Simulation summary

formula & system & functional & remark & E_B(Ta 4f7/2) (E_F = 0, calibrated to one experimental line) [eV] \\
\hline
bare, distorted (100) surface of cubic TaN & surface Ta atom (bonded to 5 N, and to Sn of the adsorbate; 0.7 Å below the adsorbate-free surface's top heavy atom) beside reacted Sn(NMe2)4 (split into C6H18N3Sn (on Ta) and C2H6N (on Ta)), areal coverage of 0.65 per square nanometer & RPBE ΔSCF on r2SCAN+rVV10 geometries & its lab check passed, but had no case like this; the thin slab distorts; the surface is metastable, as it has a lower form; the slab is probably too thin, so it may be 0.4 eV off; its calibration, in a metal, may not carry over; other products may be lower & 23.64 \\